DFT results

Tc₄Os₃Al [P4/mmm] by r²SCAN → ΔE_f -0.06 eV per atom
NiIrCl₅ [P3̄] by r2SCAN+U+rVV10 → ΔE_f -0.84 eV per atom
strontium peroxide [Pa3̄] by r²SCAN → ΔE_f -1.99 eV per atom [observed: SrO2 (I4/mmm): formation enthalpy -640 kJ/mol (298 K)]
Fe₄Be₂₃B₄ [R3̄m] by r²SCAN → ΔE_f -0.08 eV per atom
LaScSiO5 [C2/c] by r²SCAN → ΔE_f -3.55 eV per atom
Ti₂Si₂O₇ [C2/m] by r2SCAN+U → ΔE_f -3.15 eV per atom
CuAlSn₂O₆ [P1] by r2SCAN+rVV10 → ΔE_f -2.04 eV per atom
NiCoSnS4 [P4122] by r2SCAN+rVV10 → ΔE_f -0.51 eV per atom
Gd₃Ni₂Pb [P3̄m1] by r²SCAN → ΔE_f -0.31 eV per atom
Mg₃Mn₂O₅ [R3̄m] by r2SCAN+U → ΔE_f -2.60 eV per atom
Nb9PdAs7 [P-6] by r²SCAN → ΔE_f -0.69 eV per atom
Tl₈PbInTe₆ [I4/m] by r2SCAN+rVV10 → ΔE_f -0.37 eV per atom